Formula; Symmetry; System; Method; Remark; Result; measured
adsorbed Cl atom on the Si-terminated tetragonal MoSi2(112) surface precovered with 4.8 Si atoms/nm²; -; 1.24 nm² cell; optB88-vdW//rev-vdW-DF2; "the same calculation in rev-vdW-DF2 missed its lab check on clean surfaces; an adsorbed state may be short-lived"; "E_ads (negative if bound) -3.73 eV; shift in adsorption energy vs. the clean surface (positive if weaker) 0.04 eV"; -
zinc-blende AlP; -; substitutional cobalt on the aluminum site (CoAl); r2SCAN with HSE06 band edges; "such peaks were too low in GaN; this method missed its lab check on levels"; PL peak position for radiative electron capture by the 0 charge state 1.18 eV; -
alpha-Al2O3; #167; interstitial manganese atom (Mn_i); r2SCAN with HSE06 band edges; a lower state may be missing; "ZPL energy for hole capture by the +1 charge state 4.80 eV; Franck-Condon shift d_FC for capture of a hole by a center of charge +1 1.19 eV; average phonon energy for hole capture in charge state +1 89 meV; lower bound on the Huang–Rhys factor S for hole capture in charge state +1 13.4; classical barrier ΔE_b for non-radiative hole capture in the +1 charge state 2.73 eV; emission FWHM at 300 K for hole capture in charge state +1 0.79 eV"; -
Lu-doped anatase TiO2 with 2 Lu substituting for Ti and 1 oxygen vacancy per 8 formula units; -; lowest arrangement found, stress-free, space group P1; r2SCAN+rVV10; "not checked against measurements; the anatase cell is probably only metastable; the anatase cell is partly reconstructed"; "average distance from Ti to its bonded neighbors 1.899 Å; minimum bond length around Ti 1.726 Å; effective number of nearest neighbors around Ti 4.9; maximum Ti displacement from the ideal position 0.71 Å; average distance from Lu to its bonded neighbors 2.199 Å; minimum bond length around Lu 2.080 Å"; -
clean Ge(001)-2×1; -; reaction Al (adatom) + Ge (top layer) → Al (top layer) + Ge (adatom) (incorporation of an adatom), 2.56 nm² cell; r2SCAN+rVV10; -; "average Al-surface bond length for an adsorbed Al atom 2.62 Å; mean length of the bonds between aluminum in the uppermost layer and neighbouring host atoms 2.46 Å"; -
gas-phase ion-pair formation e⁻ + CH2FCH=CH2 → C2H3⁺ + CH2F⁻ + e⁻; -; parent molecule: 3-fluoropropene; PBE0-D3(BJ)//ωB97X-D3(BJ); not checked against measurements; reaction threshold energy from thermochemistry at 0 K 12.91 eV; -
12.5 cat.% Ce-doped tetragonal HfO2 (P42/nmc), dopants filling adjacent cation planes in turn normal to the polar-phase b axis; -; stress-free, Hf28Ce4O64 cell; r2SCAN+rVV10; -; "Q_Bader(Ce), mean 2.42 e; Q_Bader(Hf), mean 2.74 e; Q_Bader(O), mean -1.35 e"; -
alpha-cristobalite SiO2 (101) surface, single silanol coverage 4.9 /nm²; -; "reaction O-Hf(C5H5)(NMe2)2* + H2O + H2O → O-Hf(C5H5)(NMe2)(OH)* + HNMe2 + H2O (co-reactant's ligand exchange; following O-H* + HfCp(NMe2)3 → O-Hf(C5H5)(NMe2)2* + HNMe2; the grafted Hf is bonded to one O of the surface), 1.63 nm² cell"; rev-vdW-DF2//r2SCAN+rVV10; not checked against measurements; "co-adsorption energy of both molecules before reaction, negative if bound -0.51 eV; reaction energy from separated reactants to separated products -0.52 eV; ΔE_rxn from the separated reactants to the separated products, at the most favourable site found -0.58 eV; E_rxn with the gaseous product still adsorbed, relative to the separated reactants -1.27 eV; energy required to desorb both gaseous products 0.76 eV"; -
gas-phase reaction [Sr(acac)2]2 → 2 Sr(acac)2; -; acac: acetylacetonato; a collision-limit estimate on ωB97M(2)//PBE0-D3(BJ); not checked against measurements; "upper-limit estimate of log10(k_∞ / s⁻¹) at T = 200 °C -0.9; upper-limit estimate of log10(k_∞ / s⁻¹) at T = 300 °C 2.6; upper-limit estimate of log10(k_∞ / s⁻¹) at T = 400 °C 5.1"; -
NbAs; I41md; free-standing 1.18 nm thick (001) film, 8 atomic layers, unlike faces with the top one Nb-terminated, with 8.3 F atoms/nm² adsorbed in an ordered layer on the top face; PBEsol on rescaled r2SCAN geometries; not checked against measurements; adsorption energy per F atom relative to ½ F2 (negative = bound, no ZPE) -4.55 eV; -
gas-phase reaction e + PbOCl2 → PbCl2 + O⁺ + 2e; -; -; CCSD(T)//ωB97X-D3(BJ); not checked against measurements; reaction threshold energy from thermochemistry at 0 K 14.50 eV; -
D022 Al3Nb; -; -; RPBE; -; "lattice parameter a 3.876 Å; cell parameter along the c axis 8.683 Å"; a = 3.842, c = 8.604 Å (D0_22, polycrystal, about 0.6 at.% Ni dissolved, X-ray diffraction)
the gas-phase dissociative ionization e⁻ + PbH4 → PbH3⁺ + H + 2 e⁻; -; -; CCSD(T)//ωB97X-D3(BJ); not checked against measurements; reaction threshold energy from thermochemistry at 0 K 10.30 eV; -
surface reaction Si3H8_ads → SiH3SiH2SiH2_ads + H_ads on CoSi(100), Co/Si termination; -; -; optB88-vdW//rev-vdW-DF2; "the same calculation in rev-vdW-DF2 missed its lab check; it probably has a faster way to split; no saddle was found on the path"; maximum energy along the proposed reaction path, relative to the gas-phase reactant -2.94 eV; -
amorphous In-Ga-Zn oxide (In:Ga:Zn = 1:2:1); -; "O atom (bonded to 1 In, 1 Ga and 1 Zn; 3.54 Å from the defect) at interstitial H (charge +1; as a hydroxyl; nearest metals Zn at 2.5 Å, Zn at 2.5 Å, Zn at 2.5 Å, Ga at 3.2 Å and Ga at 3.2 Å)"; r2SCAN meta-GGA; "not checked against measurements; a learned potential made the glass; without the cell's charged background, about 0.2 eV higher per unit of positive charge; with the core hole its sign may differ"; "O 1s binding energy shift without final-state effects, relative to the O average in the defect-free film 0.22 eV; O 1s binding energy shift without final-state effects, relative to the same atom in the absence of the defect 0.09 eV"; -
Ti3AlC(001)/amorphous HfO2/Ti3AlC(001) MIM structure; -; interface 2; r2SCAN meta-GGA; one small model of the interface; "areal number density of Al-Hf interface bonds (electrode to oxide) 4.3 per nm²; avg. Al-Hf bond length, electrode-to-dielectric bonds 3.04 Å; areal number density of Al-O interface bonds (electrode to oxide) 3.6 per nm²; avg. Al-O bond length, electrode-to-dielectric bonds 1.87 Å; areal number density of Ti-Hf interface bonds (electrode to oxide) 1.4 per nm²; avg. Ti-Hf bond length, electrode-to-dielectric bonds 3.08 Å"; -
one Ni atom on free-standing monolayer h-BN with a four-atom hole (one N and its three neighbours); -; -; HSE06+rVV10 on r2SCAN+rVV10 geometries; "not checked against measurements; leaving the opening costs more"; penetration barrier through the sheet from the landing site 0.05 eV; -
R3m InGaZnO4 with Al substituted for 4% of the In atoms (4.9×10²⁰ cm⁻³); -; crystal with Ga and Zn in separate layers, periodic array of neutral dopants, at the undoped r2SCAN lattice, no spin-orbit coupling; r2SCAN meta-GGA; the same calculation in HSE06 missed its lab check; theoretical E_g(doped) − E_g(undoped), taken between host-like band edges 0.004 eV; -
OH-terminated amorphous HfO2 (6.7 OH nm⁻²); -; benzotriazole adsorbed, 1.19 nm² cell; transition-state theory on HSE06-D3(BJ)//r2SCAN+rVV10; "not checked against measurements; one patch of a glass that a learned potential made"; "Arrhenius activation energy for molecular desorption (250 °C) 1.60 eV; lg(k_des/s⁻¹), molecular desorption, T = 150 °C -0.6; lg(k_des/s⁻¹), molecular desorption, T = 250 °C 3.1; lg(k_des/s⁻¹), molecular desorption, T = 350 °C 5.5; lg(k_des/s⁻¹), molecular desorption, T = 450 °C 7.3"; -
Au2Na; #227; r2SCAN structure; HSE06 + Boltzmann transport with a constant mean free path; the same calculation in r2SCAN missed its lab check; "apparent Hall density at T = 295 K based on the magnitude of the average R_H 3.46 ×10²² cm⁻³; μ_H/λ at 295 K (mean free path λ in nm) 1.15 cm²/(V s)"; -
a-InGaZnO4 at a low density of 4.75 g/cm³; -; "In atom (with a share of the trapped electrons; neighbours O at 2.11, 2.11 and 2.17 Å; nearest metal Ga at 2.68 Å; 1.59 Å from the defect) at an O vacancy (charge 0; the missing O was bonded to 1 In and 2 Ga; nearest metals In at 1.6 Å, Ga at 1.6 Å, Ga at 2.5 Å, Ga at 3.3 Å and Ga at 3.6 Å)"; r2SCAN meta-GGA; "not checked against measurements; a learned potential made the glass; includes a lasting rearrangement of the glass; with the core hole its sign may differ"; "In 1s binding energy shift without final-state effects, relative to the In average in the defect-free film 0.01 eV; In 1s binding energy shift without final-state effects, relative to the same atom in the absence of the defect -0.42 eV"; -
NCO⁻ formation from TaF4(NCO) by gas-phase DEA with loss of neutral TaF4; -; -; PBE0-D3(BJ)//ωB97X-D3(BJ); not checked against measurements; reaction threshold energy from thermochemistry at 0 K 1.18 eV; -
H-loss step CHCHC* → CHCC* + H* on the ScSi(010) slab (Sc/Si-terminated, bulk cell edges c < a < b); -; -; harmonic transition-state theory on rev-vdW-DF2; this method missed its lab check on barriers; "200 °C forward rate constant, log10(k/s⁻¹) -2.2; 300 °C forward rate constant, log10(k/s⁻¹) 0.5; 400 °C forward rate constant, log10(k/s⁻¹) 2.5"; -
K-for-Ba substitution at the (100) 180° domain wall of tetragonal BaTiO3; -; with a and b clamped to SrTiO3, charge -1, defect at (0, 0, 0) of the non-polar parent's cell, one defect per 65 Å² of wall, wall moving held flat; r2SCAN+rVV10; not checked against measurements; ΔE‡ for motion of the undefected domain wall, same area of wall 0.296 eV; -
amorphous In-Ga-Zn oxide (In:Ga:Zn = 3:1:2); -; O atom (neighbours Zn at 1.91 Å (which has 4 O), Zn at 1.96 Å (4 O), In at 2.21 Å (6 O), In at 2.37 Å (6 O)), defect-free, quenched sample 2, 1 eV broadening, energy scale calibrated to ZnO's measured peak; LAK with a full core hole on r2SCAN geometries; "such values missed their lab check; a learned potential made the glass"; "oxygen K-edge photoabsorption onset (defined by σ reaching 0.25 Mb) 531.87 eV; normalized first moment of the O K-edge XAS spectrum over 528–548 eV 538.22 eV; E_peak (O K-edge XAS, peak 1 of 3) 533.7 eV; O K-edge NEXAFS peak energy (2nd peak out of 3) 537.1 eV; O K-edge XAS peak energy E_peak (3rd of 3) 544.9 eV"; -
amorphous In-Ga-Zn oxide (In:Ga:Zn = 1:1:2); -; "H atom (neighbours Zn at 1.83 Å (which has 3 O), In at 1.88 Å (5 O); nearest O at 2.58 and 2.62 Å) at an O vacancy holding one H (charge 0; as H on metal; the missing O was bonded to 2 In and 2 Zn; nearest metals In at 1.9 Å, Zn at 2.0 Å, Zn at 2.2 Å, In at 2.7 Å and Zn at 3.5 Å)"; HSE06 on r2SCAN geometries; "a learned potential made the glass; this form is never the stable one in HSE06"; s-projected atomic spin population (PAW sphere) 0.014 electrons; -
CH3 adsorbed on W(110); -; -; r2SCAN+rVV10//rev-vdW-DF2; the same calculation in rev-vdW-DF2 missed its lab check; "E_ads (negative if bound) -2.76 eV; formation energy relative to CH4(g) and H2(g) -0.41 eV"; -
gas-phase dissociation SnCl3(SMe)⁺ → SnCl2(SMe)⁺ + Cl; -; -; ωB97M-V//ωB97X-D3(BJ); not checked against measurements; ΔE of dissociation at 0 K 2.10 eV; -
interstitial Cl in amorphous In-Zn oxide (In:Zn = 2:1); -; at a site where it rests at charge -1 as a chloride ion, with Cl bonded to In at 2.60 Å, In at 2.81 Å, In at 2.86 Å, In at 2.86 Å, Fermi level at the conduction band minimum, against ½Cl2; r2SCAN meta-GGA; "a learned potential made the glass; not checked against measurements; one site in one model"; E_form, charge state -1 -0.85 eV; -
(010) surface of β-Ga2O3, hydroxylated with 5.8 terminal and 5.8 bridging OH groups per nm², following replacement of 2.9 of these groups per nm² with bromine atoms; -; 1.37 nm² cell; HSE06//r2SCAN+rVV10; -; "E_v of the slab's upper half relative to E_vac -7.98 eV; local LUMO energy in the slab's upper half (vacuum level as zero) -3.95 eV"; -
the gas-phase reaction Hf(CH3O)(MeCp)2(CH3) + Si(NH2)4 → Hf(NHSi(NH2)3)(CH3O)(MeCp)(CH3) + MeCpH; -; "second reactant: a molecular model of an amino group; surface modeled: silicon nitride; MeCpH: 1-methylcyclopentadiene"; ωB97M-V//ωB97X-D3(BJ); "not checked against measurements; another of the model's groups binds in the highest saddle, which may lie too low"; enthalpy barrier at 298 K with respect to the free reactants on the singlet potential energy surface 88.0 kJ/mol; -
amorphous oxide with a metal composition of In:Ga:Zn = 4:2:3; -; Zn atom (bonded to 4 O at 1.95 to 2.06 Å), defect-free, quenched sample 5; r2SCAN with semicore states; "such values missed their lab check; a learned potential made the glass"; zinc-67 quadrupolar coupling C_Q -11.0 MHz; -